First-principles data

At the optB88-vdW level, MoSi2C3 (P3m1) shows a density of states within about 0.2 eV of the Fermi level of 0.253 states/eV per atom.
According to WC, orthorhombic YZn₃Ru₂ (Cmmm) (constrained to the YZn₃Co₂ lattice) has a density of states within about 0.2 eV of the Fermi level of 0.491 states/eV per atom.
At the MS-PBEl level, cubic HfZnNiAl (F-43m) shows a density of states within about 0.2 eV of the Fermi level of 0.358 states/eV per atom and a mean Fermi velocity of 6.292 10⁵ m/s.
At the DFT (PBEsol) level, orthorhombic Ti₄RhCu (Cmmm) shows a density of states within about 0.2 eV of the Fermi level of 0.528 states/eV per atom, a shear modulus (Hill average) of 69.16 GPa, a Young's modulus (Hill average) of 180.9 GPa, a Poisson's ratio (Hill average) of 0.308, a longitudinal speed of sound in a polycrystal of 6.117 km/s and a transverse speed of sound in a polycrystal of 3.222 km/s.
At the LAK level, Ta2WTiC4 (Cmmm) shows a density of states within about 0.2 eV of the Fermi level of 0.291 states/eV per atom.
According to rVV10, TaWSe3S (Pm) (+1.5% biaxial strain in the (001) plane) has a density of states within about 0.2 eV of the Fermi level of 0.520 states/eV per atom, an energy relative to the unstrained cell of 6.053 meV/atom and a mean in-plane stress, positive in tension of 2.983 GPa.
At the AM05 level, rhombohedral Ag₅Pd (R32) shows a density of states within about 0.2 eV of the Fermi level of 0.291 states/eV per atom.
According to DFT (PBEsol), orthorhombic AlTiZnGa (Pmmm) has a density of states within about 0.2 eV of the Fermi level of 0.291 states/eV per atom, a mean Fermi velocity of 6.545 10⁵ m/s, a shear modulus (Hill average) of 82.23 GPa, a Young's modulus (Hill average) of 200.1 GPa, a Drude plasma energy (mean over directions) of 5.107 eV and a resistivity times mean free path, ρλ (mean over directions) of 14.23 10⁻¹⁶ Ω m².